Nb3Ru in Cmcm, +2% biaxial strain in the (001) plane / r2SCAN+rVV10 / average DOS within approximately ±0.2 eV of the Fermi level 0.564 states/eV per atom
hexagonal Ni₃In, at p = 12 GPa / HSE12s / average DOS within approximately ±0.2 eV of the Fermi level 0.284 states/eV per atom / spin polarisation near the Fermi level -34.92 % / maximum site-projected spin moment 0.787 Bohr magnetons
Sc₅C in R3̄m, No. 166, +3% [112̄0]/[11̄00] shear strain / r²SCAN / average DOS within approximately ±0.2 eV of the Fermi level 1.367 states/eV per atom / strain energy 2.662 meV atom⁻¹ / stress in shear 1.316 GPa
FeCo₄Pt in F4̄3m, No. 216, cell parameters taken from NbCo₄Pt / WC / average DOS within approximately ±0.2 eV of the Fermi level 1.323 states/eV per atom / spin polarisation near the Fermi level -79.16 % / maximum site-projected spin moment 2.914 Bohr magnetons
NiCu6 in C2/m, +1.5% uniaxial strain along [010] / r²SCAN / average DOS within approximately ±0.2 eV of the Fermi level 0.408 states/eV per atom / strain energy 1.026 meV atom⁻¹ / uniaxial stress (+ tensile, − compressive) 1.857 GPa
PuRhIn in P6̄2m, No. 189 / BLYP+SOC (remark: not the ground state) / average DOS within approximately ±0.2 eV of the Fermi level 2.166 states/eV per atom / maximum site-projected spin moment 4.631 Bohr magnetons / largest magnitude of the atomic orbital moment μ_L 2.582 Bohr magnetons
Ru2Hf2C3 in C2/m, +2.25% uniaxial strain along [001] / GGA-PBEsol / average DOS within approximately ±0.2 eV of the Fermi level 0.528 states/eV per atom / strain energy 5.307 meV atom⁻¹ / uniaxial stress (+ tensile, − compressive) 6.283 GPa
TaCo₃Al₂ in P4/mmm, No. 123 / GGA-PBEsol / average DOS within approximately ±0.2 eV of the Fermi level 0.511 states/eV per atom
NbTi2SSe5 in P3m1, +1% biaxial strain in the (0001) plane / vdW-DF-cx / average DOS within approximately ±0.2 eV of the Fermi level 0.462 states/eV per atom
Ti₂NbCrC₃ in Cm, No. 8 / GGA-PBEsol / average DOS within approximately ±0.2 eV of the Fermi level 0.535 states/eV per atom
Sc3RhPd2Ga3 in P-62m / GGA-PBEsol / average DOS within approximately ±0.2 eV of the Fermi level 0.660 states/eV per atom
ScTaCoZn in P4mm, No. 99 / MS1 / average DOS within approximately ±0.2 eV of the Fermi level 0.754 states/eV per atom / mean Fermi velocity ⟨v_F⟩ 2.502 10⁵ m/s
LaAlO in P4/nmm, No. 129, under biaxial strain of +2% in the (001) plane, other dimensions fixed / OFR2 / average DOS within approximately ±0.2 eV of the Fermi level 0.535 states/eV per atom / strain energy 6.052 meV atom⁻¹ / ⟨σ_∥⟩ (tension positive) 2.528 GPa
CdCuZn2O4 in P2/m / SCAN / average DOS within approximately ±0.2 eV of the Fermi level 0.405 states/eV per atom
Ru₃Pt₂NiAl₂ in P4/mmm, No. 123, +1.8% [001]/[110] shear strain / HSE06 / average DOS within approximately ±0.2 eV of the Fermi level 0.588 states/eV per atom
NiPd3 in Cmmm, on the lattice of PtPd3 / PBEsol+SOC / average DOS within approximately ±0.2 eV of the Fermi level 1.810 states/eV per atom / maximum site-projected spin moment 0.915 Bohr magnetons / largest magnitude of the atomic orbital moment μ_L 0.106 Bohr magnetons
Sr2RuZnO6 in C2/m / GGA-PBEsol / average DOS within approximately ±0.2 eV of the Fermi level 0.434 states/eV per atom / spin polarisation near the Fermi level 93.03 % / maximum site-projected spin moment 1.241 Bohr magnetons
indium monosulfide in I4/mmm, No. 139, at p = 1 GPa / WC / average DOS within approximately ±0.2 eV of the Fermi level 0.037 states/eV per atom
Ni₅Ag₃ in Fmmm, No. 69, -2.4% axial strain in the [100] direction / r²SCAN / average DOS within approximately ±0.2 eV of the Fermi level 0.858 states/eV per atom / spin polarisation near the Fermi level -67.26 % / maximum site-projected spin moment 0.645 Bohr magnetons / strain energy 4.104 meV atom⁻¹ / uniaxial stress (+ tensile, − compressive) -4.119 GPa
Zr₄BN₃ in Pm3̄m, No. 221, at p = 2 GPa / GGA-PBEsol / average DOS within approximately ±0.2 eV of the Fermi level 0.311 states/eV per atom
LaAgZn₂ in Fm3̄m, No. 225 / r²SCAN / average DOS within approximately ±0.2 eV of the Fermi level 0.414 states/eV per atom / mean Fermi velocity ⟨v_F⟩ 4.934 10⁵ m/s / G_Hill 13.82 GPa / E_Hill 38.82 GPa / elastic stiffness coefficient c11 93.38 GPa / elastic stiffness coefficient c12 54.78 GPa
VCrAs₂ in Pmc2₁, No. 26 / PBEsol+SOC / average DOS within approximately ±0.2 eV of the Fermi level 0.812 states/eV per atom
Ta₆FeAl₂ in P6̄2m, No. 189 / LDA / average DOS within approximately ±0.2 eV of the Fermi level 0.665 states/eV per atom
Ta₃VCo₂ in Fmm2, No. 42, +1.5% [001] uniaxial strain, lateral dimensions fixed / optPBE-vdW / average DOS within approximately ±0.2 eV of the Fermi level 0.980 states/eV per atom / strain energy 3.202 meV atom⁻¹ / uniaxial stress (+ tensile, − compressive) 4.542 GPa